Computed values

Q: What does PBEsol on HSE06 geometries give for N on O's site in cubic Y2O3 in Ia-3 (charge +2, spin 1/2, about C1 symmetry, nucleus: Y with 5 O at 2.17 to 2.28 Å and 1 N at 2.55 Å, 2.55 Å from the atom with the most spin, mean of 2 alike)?
A: The net unpaired spin inside the atomic Voronoi polyhedron is 0.019 electrons.

Task: estimate the PBEsol on HSE06 geometries result for Zn incorporated on the Si sublattice in 4H-SiC in No. 186 (4H polytype, charge 0, spin 1, on the hexagonal site of Si, about Cs symmetry, nucleus: Si with 4 C at 1.85 to 1.89 Å, 1.85 Å from the atom with the most spin, mean of 2 alike).
Answer: net unpaired spin inside the atomic Voronoi polyhedron 0.009 electrons